[harmonic transition-state theory on RPBE//rev-vdW-DF2] CH3C(O)2N(ads) → CH3C(O)O(ads) + N(ads) on the Cu(111) surface: log₁₀ of the forward rate constant k_f (s⁻¹) at 200 °C = 11.3, log₁₀ of the forward rate constant k_f (s⁻¹) at 300 °C = 11.7, log₁₀ of the forward rate constant k_f (s⁻¹) at 400 °C = 11.9, log10(k_rev/s⁻¹) at 300 °C, per site at unit coverages = -1.1